[HSE06 hybrid DFT] interstitial O near the interface of Hf0.5Zr0.5O2/SiO2 on Si(001), 1.9 Å into the amorphous Hf0.5Zr0.5O2 from interface 2, the first interface of SiO2 with Hf0.5Zr0.5O2, bonded to 2 Hf + 1 O at charge 0, bonded to 2 Hf + 1 Zr at charge -2 (remark: one site in one model; shallow levels aren't counted): stable charge state throughout the Si band gap = -2 e
[HSE06 hybrid DFT] Hf on the Si site near the interface of HfO2 on Si(001), 2.7 Å into the Si from interface 2, the lower (001) face of Si against HfO2, at a site bonded to 4 Si (remark: one site in one model; shallow levels aren't counted): stable charge state throughout the Si band gap = 0.00 e
[TASK] interstitial O near the Si(110)/SiO2 interface, 1.2 Å deep in the Si from interface 2, bonds to 2 Si at charge 0 vs. 2 Si at charge -2 (remark: one site in one model; shallow levels aren't counted): stable charge state throughout the Si band gap = 0.00 e
[HSE06 hybrid DFT] oxygen vacancy near the Si4O5N2/Si(001) interface, 4.8 Å from interface 2 in a-Si4O5N2, coordinated by 2 Si (remark: one site in one model; shallow levels aren't counted): stable charge state throughout the Si band gap = 0.00 e
[HISS] a Si dangling bond (backed by two Si and one O) with added F near the interface of Al-doped HfO2/SiO2 on Si(001), 0.6 Å into the Si from interface 1, the upper (001) face of Si against SiO2 (remark: one site in one model; shallow levels aren't counted; a lower structure may be missing): stable charge state throughout the Si band gap = 0.00 e
[TASK] B replacing one Si atom near the interface of the Si3N4/Si(001) stack after H addition, distance from interface 1 into the Si: 0.7 Å (remark: one site in one model; shallow levels aren't counted; includes a wider rearrangement of the stack): stable charge state throughout the Si band gap = 0.00 e
[HSE06 hybrid DFT] Si on Al's site near the interface of Al2O3 on Si(001), 3.6 Å into amorphous Al2O3 from interface 2, the lower (001) face of Si against Al2O3, site bonded to 4 O (remark: one site in one model; shallow levels aren't counted; includes a wider rearrangement of the stack): stable charge state throughout the Si band gap = 1 e
[HISS] N DB (two Si backbonds) + F near the Si2N2O/Si(001) interface, 3.2 angstroms inside the Si2N2O (amorphous) from interface 2 (remark: one site in one model; shallow levels aren't counted; a lower structure may be missing): stable charge state throughout the Si band gap = 0.00 e